Computed values

In2GeBr2I2 [C2/m], on the lattice of In2SnBr2I2
functional: r2SCAN meta-GGA
calculated band gap: 1.72 eV

In2O3 [C2/m]
functional: WC
calculated band gap: 0.56 eV
experimental value: In2O3 (Ia-3): optical gap = 3.75 eV (direct, undoped)